Simulation summary

With HISS+SOC, we obtain for the (100) Br2CuLi4N surface [#71] (film 3.6 angstroms in thickness) a calculated bandgap energy of 3.44 eV.
Calculations on the (110) body-centered tetragonal Ga surface (film 14.0 angstroms in thickness) with r2SCAN yield a calculated bandgap energy of 0.00 eV. In experiments on bulk Ga (Cmce), the band gap is 0 eV (a metal, no gap).
Calculations on the (111) BNi6Sn2 surface [#225] (film 17.4 angstroms in thickness) with r2SCAN yield a calculated bandgap energy of 0.00 eV.
Calculations on the (100) Mg2Ru2Sn surface [#127] (film 9.9 angstroms in thickness) with HSE06 yield a calculated bandgap energy of 0.00 eV.
Calculations on Bi2SSc6Se11 [#6] with HSE06 yield a calculated bandgap energy of 2.04 eV.
Calculations on an ultrathin sheet of MoNbSe3Te [#31] (2L) with HSE06+D3(BJ) yield a calculated bandgap energy of 0.00 eV.
Calculations on the (010) GeRhSc surface [#62] (film 4.1 angstroms in thickness) with HSE06 yield a calculated bandgap energy of 0.00 eV.
Calculations on the (100) surface of HgZn2SSe2 [I-4m2] (6.0 Å film) with N12-SX yield a calculated bandgap energy of 2.06 eV.